According to GGA-PBE, a neutral Te-site vacancy (V_Te) in moncheite (PtTe₂) (27-atom supercell) has a density of states within about 0.4 eV of the Fermi level of 0.407 states/eV per atom.